{"formula": "SnCdZn5O8", "sg": "Immm", "xc": "PBEsol", "remark": "doubtful: the cell and its end members may not have kept one structure", "energy of mixing from Cd6SnO8 and Zn6SnO8 in the Fm-3m structure [meV/atom]": 24.93}